DFT results

| Crystal | Space group | Method | Calculated E_g^dir [eV] |
|---|---|---|---|
| BaO2 | P6_3/mmc, #194 | HSE | 4.62 |